Formula  Space group  System  Method  Remark  Result  observed
Hf₃Ru₄Si  P4/mmm  -  DFT-r2SCAN  -  magnetization M 0.00 μB per atom  -
Cu₂₄Al₇Pb  Fm3̄m  -  DFT-r2SCAN  -  magnetization M 0.00 μB per atom  -
TiVO4  Pmma  -  r2SCAN+rVV10  the magnetic order is undecided  magnetization M 0.17 μB per atom  -
RaSmCdPSe₂  Cmcm  -  DFT-r2SCAN  -  clamped-ion permittivity ε_∞ computed with the r2SCAN functional 7.23  -
LiAg₂₄Ca₇F₄₈  P1  -  DFT-r2SCAN  -  formation energy -2.04 eV atom⁻¹  -
Na2CuSbS4  I-4  -  DFT-r2SCAN  -  magnetization M 0.00 μB per atom  -
La₂Te₃O₁₂  C2/c  -  DFT-r2SCAN  -  formation energy -1.87 eV atom⁻¹  -
VO(AsO4)  Pnma  -  derived from HSE06, and from the study of self-trapping (r2SCAN+rVV10, with the carrier's self-interaction removed), with any spin-orbit correction  -  calculated bandgap with any SOC correction, minus the depth of the electron polaron level 2.45 eV  -
Nb₃₂Ge₁₅B  Cm  -  DFT-PBEsol  -  compression modulus 194 GPa  -
Ni₁₆AlSi₇O₃₂  P4̄3m  -  r2SCAN+U  -  mass density 5.29 g/cm3; ΔE vs. competing phases 11 meV atom⁻¹; DOS(E_F) 0.20 per eV per atom  -
HgB4As4S  I-4  (112) surface  r2SCAN+rVV10  may be polar  surface energy per unit area 0.68 J/m²  -
SrCu2ZnSe3  Pnma  (111) surface  DFT-r2SCAN  -  E_vac − E_VBM 4.36 eV  -
BiSc(BO₃)₂  R3̄  -  DFT-r2SCAN  -  calculated band gap E_g 4.19 eV  -
Hg₂CdZnTe₄  I4̄2m  -  r2SCAN+rVV10  -  volume per atom 32.9 Å^3/atom  -
ScGaS₃  Cmc2₁  -  r2SCAN+rVV10  -  formation energy -1.50 eV atom⁻¹  -
LaIrIn  Pnma  -  DFT-r2SCAN  -  compression modulus 102 GPa  -
CsNbWO₅F₂  P2₁  -  DFT-HSE06  -  calculated band gap E_g 3.58 eV  -
Ba₂SiSe₂S₂  P2₁/m  -  r2SCAN+rVV10  -  volume per atom 28.4 Å^3/atom  -
RbBa₂Sr₂Ca₂H₅S₄  I4/mmm  -  DFT-r2SCAN  -  mass density 3.32 g/cm3; ΔE vs. competing phases 66 meV atom⁻¹; cohesive energy 3.69 eV atom⁻¹  -
Ag2CuReO4Te  P212121  -  DFT-HSE06  -  calculated direct gap E_g^dir 2.45 eV; calculated band gap in the presence of spin-orbit coupling 2.37 eV  -
Mg₈Al₁₁Sn₈As₂₇  I4̄  -  DFT-HSE06  -  calculated band gap E_g 0.76 eV  -
Zr₆Pb₃C₄  P6̄m2  (0001) surface plane  DFT-r2SCAN  -  work function 3.37 eV  -
Re₂GaAlSi₂  Pmma  (1 0 0) surface plane  DFT-r2SCAN  -  surface energy per unit area 2.25 J/m²  -
Ba₂MnO₃  Pnma  -  r2SCAN+U  -  G-modulus 34 GPa; E 90 GPa  -
niobium diantimonide  C2/m  -  DFT-PBEsol  -  mass density 8.40 g/cm3; DOS(E_F) 0.15 per eV per atom  density 8.22 g/cm³ (monoclinic)
BaIn₂SiTeS₅  P3₁  -  HSE06+D3  -  magnetization M 0.00 μB per atom  -
BaZr₄N₆  Cmcm  (1 3 0) surface plane  DFT-r2SCAN  -  E_vac − E_VBM 3.31 eV  -
MgNi4As2  P42/mnm  (101) surface, no spin  DFT-r2SCAN  -  work function 4.35 eV  -
Gd₃NiAlO₇  P6₃  (112̄0) surface plane  DFT-r2SCAN  on (11−20), C next to Gd, H to O  kinetic barrier to dissociative adsorption of CH₄ gas with the r2SCAN meta-GGA 0.75 eV; CH₄ dissociation barrier relative to the adsorbed molecule at the r2SCAN level 1.07 eV; r2SCAN transition-state energy for CH₄ dissociation 0.75 eV; r2SCAN final-state (FS) energy of CH₄ split into neighbouring adsorbates 0.54 eV  -
Sr4ScAlO6Cl2  Pmma  -  DFT-HSE06  -  calculated direct gap E_g^dir 5.46 eV  -
Rb₃Sc₈S₁₂  P2/m  -  DFT-r2SCAN  -  compression modulus 50 GPa  -
BaCu₂P₄  Fddd  (1 0 0) surface plane  DFT-r2SCAN  -  work function 4.10 eV  -